{"compound": "orthorhombic CuLa₂PS₅", "space_group": "Ima2, #46", "method": "DFT (PBEsol)", "remark": "doubtful", "electron band mass [m0]": 0.55}
{"compound": "orthorhombic ordered Ta₀.₅Nb₀.₅SbO₅", "space_group": "Amm2, #38", "method": "SevenNet-0 (machine-learned potential)", "incompressibility [GPa]": 68}
{"compound": "TaPd2Pt", "space_group": "P4/mmm", "method": "DFT (r2SCAN)", "lowest zone-centre optic mode frequency (negative when imaginary) [cm^-1]": 103.6}
{"compound": "monoclinic ZnNa₂GeS₃Te", "space_group": "Cm, #8", "method": "SevenNet-0 (machine-learned potential)", "formation energy [eV atom⁻¹]": -0.7}
{"compound": "tetragonal intermetallic Sc₃Ti₃W₂Zn₄", "space_group": "I4/mmm, #139", "method": "DFT (r2SCAN)", "density of states within about 0.4 eV of the Fermi energy [states/eV per atom]": 0.884, "spin polarisation near the Fermi level [%]": 3.98, "maximum phonon frequency at Γ (simulation cell) [cm^-1]": 263.7, "highest spin magnetic moment among all atomic sites [Bohr magnetons]": 1.189}
{"compound": "trigonal ordered MoPtSe₃.₅Te₀.₅", "space_group": "P3m1, #156", "method": "r2SCAN+rVV10", "remark": "doubtful: a missing or small moment may come from starting with too little spin, or none", "lowest zone-centre optic mode frequency (negative when imaginary) [cm^-1]": 13.10}
{"compound": "MgScAu2", "space_group": "P4/mmm", "method": "PET-MAD-S 1.6 (machine-learned potential)", "remark": "without LO-TO splitting", "ω_max(Γ) [cm^-1]": 260}
{"compound": "tetragonal barium magnesium bismuth hydride BaMgBiH", "space_group": "P4/nmm, #129", "method": "hybrid DFT (HSE06)", "theoretical band gap [eV]": 1.2}
{"compound": "monoclinic intermetallic Cd₂Zn", "space_group": "C2/m, #12", "method": "DFT (PBEsol)", "remark": "doubtful", "mean Fermi speed [10⁵ m/s]": 13.06}
{"compound": "orthorhombic CsPbBr3", "space_group": "Pnma", "system": "-2.4% uniaxial strain along [100]", "method": "DFT (r2SCAN)", "strain energy per atom [meV/atom]": 0.948, "σ_uniaxial (tensile > 0) [GPa]": -0.336}
{"compound": "hexagonal intermetallic ZrAu₂Al", "space_group": "P6₃/mmc, #194", "method": "PET-OMat-S (machine-learned potential)", "G_Hill [GPa]": 43.86, "Hill-averaged Young's modulus [GPa]": 118.5, "single-crystal elastic constant C11 [GPa]": 183.8, "single-crystal elastic constant C12 [GPa]": 112.9, "single-crystal elastic constant C13 [GPa]": 98.74, "single-crystal elastic constant C33 [GPa]": 205.7}
{"compound": "Bi4SeTe5", "space_group": "R-3m", "system": "-1.6% uniaxial strain along [1-100]", "method": "rVV10", "theoretical band gap [eV]": 0.2}